DFT results

tetragonal Ti2CaBaO6 (space group P4/mmm, tetragonal) (uniaxial [001] strain of -2%) was studied in r2SCANh, where its computed smallest direct gap equals 3.201 eV.
Within HSE, Ge$_{4}$STe$_{3}$ (space group Pm, #6) (uniaxially strained by +1% along [001]) is found to have a computed smallest direct gap of 0.736 eV.